Computed values

crystal  space group  theory  result
VCo3Ni3  P6_3/m, No. 176  SevenNet-l3i5 (machine-learned potential)  shear modulus (Hill average) 61.15 GPa; Young's modulus (Hill average) 166.2 GPa; elastic constant C11 293.4 GPa; elastic constant C12 167.7 GPa; elastic constant C13 130.2 GPa; elastic constant C33 324.7 GPa
Sr4Mg3  I4/mmm, No. 139  DFT-r2SCAN  volume 40.2 Å³/atom